According to r2SCAN, Zr2VWCo2Si4 (C222, No. 21) has an average distance d_avg from V to the 8 nearest atoms of 2.516 Å.

According to r2SCAN+rVV10, V2MoTe6 (C2/m, No. 12) has an average distance d_avg from V to the 8 nearest atoms of 2.802 Å.

According to r2SCAN, TaVNbRu (Imma) has an average distance d_avg from V to the 8 nearest atoms of 2.725 Å.